With GAM, we obtain for Au2CdGeTe4 (I-4) a mean density of states in a window of roughly ±0.4 eV centred on EF of 0.233 states/eV per atom.